DFT results

formula, system, method, remark, (2-/0) charge transition level below the CBM [eV], (2-/0) charge transition level above the VBM [eV]
interstitial O in amorphous InGaZnO4 (cooled at 3 K/ps), "at a site where it rests at charge 0 as a peroxide ion, with O bonded to Ga at 1.98 Å, In at 2.13 Å, and O bonded to Zn at 2.01 Å, In at 2.23 Å", HISS, "a learned potential made the glass; not checked against measurements, and a related check on crystals missed; one site in one model", 1.32, 2.23